Computed values

Vac_Al× in Zr₅Al₂Sb [Fmmm] (32-atom simulation cell) was studied in r²SCAN, where its average displacement of first-nearest-neighbor atoms away from the defect site equals 0.011 angstrom and its max. displacement of host atoms equals 0.221 angstrom.
Cl substituting for B (9-fold site) in Ta3B4 [Immm] (1 in 20) was studied in HSE, where its average DOS within approximately ±0.4 eV of the Fermi level equals 0.235 states/eV per atom.
Within optB88-vdW, Zr₆MnSnPb [P6̄] is found to have an average DOS within approximately ±0.4 eV of the Fermi level of 1.079 states/eV per atom.
Within r²SCAN, the (001) facet of Nb₂WMo₈ [C2/m] (13.6 Å thick layer) is found to have an average nearest-neighbor distance ⟨dNN⟩ of 2.657 angstrom, a vertical distance between the film's topmost and bottommost nuclei of 12.60 angstrom and a minimum distance between any two atoms of 2.504 angstrom.
Within SevenNet-l3i5 (machine-learned potential), V₄Fe₄Ir₅ [I4/m] is found to have a frequency of the lowest Γ-point optical mode (negative values denote imaginary frequencies) of 60.47 1/cm.
Within r²SCAN, Sn_Ni in nickel aluminate (NiAl₂O₄) [I4₁/amd] (substituted fraction x = 1/4) (remark: doubtful: it includes the strain energy of another functional's geometry) is found to have a substitutional energy of 0.27 eV.
The (112̄0) facet of InGa₃N₂Sb₂ [R3m] (9.5 Å thick layer) was studied in HSE (remark: doubtful: it includes the strain energy of another functional's geometry), where its surface formation energy equals -0.17 J m-2.
Within HSE, EuRhSi₃ [I4mm] is found to have a magnetic moment of 1.37 μ_B/atom.
Within BEEF-vdW, the (010) facet of Zr₂S₃ [C2/m] (21.4 Å thick layer) (remark: doubtful: it includes the strain energy of another functional's geometry) is found to have a surface formation energy of 0.68 J m-2.
The (010) facet of KTlCu₂Cl₄ [I222] (14.7 Å thick layer) was studied in HSE, where its theoretical direct band gap equals 4.147 eV.
Within r²SCAN, Pd_Zn in Ti₂ZnN MAX phase (substituted fraction x = 1/8) is found to have a substitutional energy of -0.31 eV.
Within GGA-PBEsol, LaNi₄Cu [P6̄m2] is found to have an average DOS within approximately ±0.4 eV of the Fermi level of 0.993 states/eV per atom, a spin polarization near EF of -14.37 % and a largest local magnetic moment (spin contribution) of 0.158 μ_B.
Within HSE, Y_La (9-fold site) in La₄NiGa₃ [Pmm2] (substituted fraction x = 1/16) is found to have a substitutional energy of -0.19 eV.
Within r2SCAN+rVV10, the (110) facet of SrScCuTe₃ [Cmcm] (4.0 Å thick layer) is found to have an electron affinity of 3.86 eV.
Within r2SCAN+D3(BJ), Br_P in orthorhombic black phosphorus (substituted fraction x = 1/24) is found to have a substitutional energy of 2.21 eV.
Cd₃Zn₂TeSe₄ [Cm] was studied in r2SCAN+D3(BJ)-ATM, where its ΔH_mix relative to Cd₃Zn₂Se₅ (Cm) and Cd₃Zn₂Te₅ (Cm) equals 11.38 meV/atom.
Ba₂Cu₄Zn₅ [C2/m] was studied in r²SCAN, where its cell parameter a equals 12.97 angstrom, its cell parameter along the b axis equals 5.490 angstrom, its unit-cell edge length c equals 7.860 angstrom, its crystal density equals 6.380 g cm⁻³, its average nearest-neighbor distance ⟨dNN⟩ equals 2.578 angstrom and its conventional unit-cell parameter β equals 127.3 °.
The (0001) facet of Au₂Ga₂Sb [P6₃/mmc] (19.2 Å thick layer) was studied in r²SCAN (remark: doubtful), where its average DOS within approximately ±0.2 eV of the Fermi level equals 0.256 states/eV per atom.
Mn_Al in Co₂AlSi₂ [P3̄m1] (substituted fraction x = 1/6) was studied in r²SCAN, where its cell parameter a equals 3.898 angstrom, its unit-cell edge length c equals 4.584 angstrom, its average bond length at the dopant site (6 nearest neighbors) equals 2.375 angstrom and its volume change per atom equals 0.261 %.
Vac_As× (site 1 of 7) in In₄Ga₂AlAs₇ [Cm] (pure-element reservoirs, 42-atom supercell) was studied in r2SCAN+D3(BJ) (remark: doubtful: it includes the strain energy of another functional's geometry), where its ΔEf equals 2.85 eV.
Within GW (G0W0 from r2SCAN), the (010) facet of HfSiC₂ [Pmc2₁] (18.6 Å thick layer) is found to have a theoretical band gap Eg of 0.98 eV.
Within SOGGA11, TaNbCo₂P₂ [Pmn2₁] is found to have an average DOS within approximately ±0.4 eV of the Fermi level of 0.729 states/eV per atom and a ΔH_mix relative to TaCoP (Pnma) and NbCoP (Pnma) of -2.494 meV/atom.
Vac_Ag× in ScPdAg [Cmcm] (36-atom simulation cell) was studied in MS-B86bl, where its average DOS within approximately ±0.4 eV of the Fermi level equals 0.471 states/eV per atom.
Within rVV10, Br_S (site 8 of 8) in HfZr₂TiS₈ [P1] (substituted fraction x = 1/16) (remark: doubtful: it relaxed to a cell whose proportions differ from the given one's by over 8%) is found to have a theoretical largest energy gap near the Fermi level of 0.469 eV and a theoretical energy of the lowest unoccupied state relative to the highest occupied state of 0.000 eV.